First-principles data

- LiBaAs (P-6m2): HSE06 + spin-orbit coupling intrinsic Saa(600 K) -320 uV/K, Seebeck tensor component Scc at 600 K without doping -169 uV/K
- cadmium monoxide (P3m1): HSE06 + spin-orbit coupling intrinsic Saa(600 K) -707 uV/K, intrinsic Saa(900 K) -466 uV/K, Seebeck tensor component Scc at 600 K without doping -835 uV/K, Seebeck tensor component Scc at 900 K without doping -555 uV/K